{"compound": "amorphous InGaZnO₄ with a low mass density of 5.24 g cm⁻³", "system": "O atom (bonded to 2 In and 1 Zn at 1.90 to 2.09 Å), defect-free, quenched sample 3", "method": "DFT (r2SCAN)", "remark": "such values missed their lab check; a learned potential made the glass", "C_Q (e²qQ/h) of ¹⁷O [MHz]": 3.91, "EFG asymmetry parameter η": 0.20}